Calculated properties

## Bi3Te2Se2 [C2/m, no. 12]
r²SCAN+rVV10 results
calculated electronic band gap: 0.0 eV

## AgCu2TaS4 [P-42m, no. 111]
r²SCANh results
ΔH_f: -0.7 eV/atom